Calculated properties

Si on Cd's site in zinc-blende CdTe (F-43m) was studied in DD-RSH-CAM (remark: a charge may not be stable), where its PL FWHM (300 K, hole capture, initial charge +1) equals 0.37 eV. Within PBEsol on HSE06 geometries, tungsten incorporated on the tin sublattice (W_Sn) in tetragonal rutile SnO2 (charge +1, spin 1/2, about D2h symmetry, nucleus: Sn with 6 O at 2.06 to 2.11 Å, 3.73 Å from the atom with the most spin, mean of 4 alike) (remark: sensitive to the k-mesh; the isotropic part lacks core polarization) is found to have a ¹¹⁹Sn isotropic hyperfine parameter of -240 MHz and a ¹¹⁹Sn dipolar hyperfine coupling T (A∥ = a_iso + 2T) of -5.36 MHz. A Zn atom (bonded to 4 O; to 5 O without the defect; 3.10 Å from the defect) at interstitial H (charge -1; as a hydroxyl; nearest metals Zn at 2.3 Å, In at 2.5 Å, Zn at 2.5 Å, Zn at 2.7 Å and In at 3.0 Å) in amorphous In-Zn oxide (In:Zn = 1:1) was studied in DFT (r2SCAN) (remark: not checked against measurements; a learned potential made the glass; it may ionize in a larger cell; metals trap two of the electrons, and in HSE06 such forms are almost never as stable as charge +1; includes a lasting rearrangement of the glass; without the cell's charged background, about 0.2 eV higher per unit of positive charge; with the core hole its sign may differ), where its Zn 1s BE shift (initial state only) vs. mean Zn BE of the defect-free film equals 0.50 eV and its initial-state ΔBE(Zn 1s) vs. the same atom without the defect equals 0.86 eV. The phosphorus-vacancy pair (P_Si–Vac_Hf) in HfSiO4 (I4_1/amd) (charge 0, spin 1/2, about C1 symmetry, nucleus: O with 1 Si at 1.63 Å and 2 Hf at 2.10 to 2.33 Å, 2.76 Å from the atom with the most spin) was studied in PBEsol on HSE06 geometries (remark: this charge is never the stable one; the sign means little, as η is near 1), where its ¹⁷O quadrupolar coupling constant C_Q equals 2.54 MHz. Within r2SCAN on HSE06 geometries, Ca on Ga's site next to Zn on Ga's site in wurtzite GaN (P63mc) (charge -1, spin 1/2, about Cs symmetry, nucleus: N with 2 Ga at 1.92 Å, 1 Zn at 2.03 Å and 1 Ca at 2.23 Å, with the most spin) is found to have a ¹⁴N nuclear quadrupole coupling constant of 3.40 MHz and a Voronoi atomic spin population ρ of 0.680 electrons. Platinum incorporated on the zirconium sublattice (Pt_Zr) in monoclinic ZrO2 (P2_1/c) (charge +2, spin 1, about C1 symmetry, nucleus: Zr with 7 O at 2.06 to 2.26 Å, 4.33 Å from the atom with the most spin) was studied in r2SCAN on HSE06 geometries (remark: hardly checked against measurements for such a metal; a lower, rearranged state exists; the isotropic part is numerically unsure by about 3 MHz; the isotropic part lacks core polarization; in a test radical the isotropic part was over 25% off the all-electron value), where its isotropic component of the ⁹¹Zr hyperfine tensor equals -4.69 MHz. The etch step (*Ge)2(*GeBr)GeBr + MeOH(g) → (*Ge)2(*GeBr)Ge(OCH3) + HBr(g) (MeOH replacing Br) on (2×1) Ge(100) with one bromine atom chemisorbed on each atom of the surface dimers (periodic slab with a lateral area of 1.28 nm²) was studied in HSE06-D3(BJ)//r2SCAN+rVV10 with a CCSD(T) cluster correction (remark: r2SCAN+rVV10 missed its lab check on barriers; the saddle may be that of another motion), where its reaction barrier measured from the adsorbed initial state equals 1.09 eV, its transition-state energy relative to the separated reactants equals 0.88 eV, its transition-state energy relative to the adsorbed products equals 0.47 eV and its ΔE_overall (maximum of later-state minus earlier-state energy, incl. desorption) equals 1.09 eV. Within r2SCAN ΔSCF on r2SCAN+rVV10 geometries, an N atom (bonded to 3 H, and to Al of the surface) of intact adsorbed NH3 on clean surface of Al2O3 in the amorphous phase (θ = 0.90 nm⁻²) (remark: not checked against measurements; one small patch, and a learned potential made the glass) is found to have a N 1s BE shift from N with 3 bonded H neighbors in NH3 vapor of 2.19 eV, a N 1s initial-state shift vs. N bound to 3 H in NH3(g) of 3.33 eV and a final-state effect on the N 1s core-electron binding energy shift from N bonded to 3 H in gaseous NH3 of -1.14 eV. Within r2SCAN with HSE06 band edges, Sb on In's site in InAl3P4 (P-43m) (an ordered alloy) (remark: such peaks were too low in GaN) is found to have an emission peak energy for radiative electron capture in charge state +2 of 0.96 eV. Within HISS, the nitrogen-tantalum pair (N_O–Ta_Hf) in monoclinic HfO2 (O site type: 3 × Hf at mean 2.08 Å, spin polarization 0 μB at q = +2 and 1 μB at q = +1) (remark: one charge is never the lowest (negative U); a lower electronic state was found; the host also self-traps holes; such values missed their lab check) is found to have a vertical absorption energy for exciting a valence band electron to the defect at charge +2 of 5.80 eV. C2/m β-Ga2O3 with 4.17% Ta-for-Ga substitution (1.6×10²¹ dopants per cm³) (r2SCAN cell dimensions of the dopant-free crystal, periodic neutral dopants on 6-coordinate sites with O ligands, local point group m, spin-orbit effects excluded) was studied in TASK on r2SCAN geometries (remark: not checked against measurements; dopant states pin the Fermi level, so the carrier count is an estimate), where its centroid of the lowest majority-spin Ta d-derived conduction-band level above the VBM equals 5.38 eV, its E_min(Ta d, majority spin, CB) − E_VBM equals 5.24 eV, its E_top − E_VBM of the lowest majority-spin Ta d resonance in the conduction band equals 5.59 eV, its occupancy of the lowest majority-spin Ta d level in the conduction band equals 13 % and its share on Ta of the lowest majority-spin Ta d level in the conduction band equals 73 %. gaseous ZnMe2(NCMe) (name: (acetonitrile)dimethylzinc) was studied in binary-encounter-Bethe (BEB) theory on G0W0 levels//ωB97X-D3(BJ) (remark: not checked against measurements), where its k_iz (Maxwellian, T_e = 2 eV) equals 4.7e-16 m³/s, its k_iz (Maxwellian, T_e = 3 eV) equals 3.5e-15 m³/s, its k_iz (Maxwellian, T_e = 5 eV) equals 2.2e-14 m³/s and its k_iz (Maxwellian, T_e = 10 eV) equals 1.1e-13 m³/s.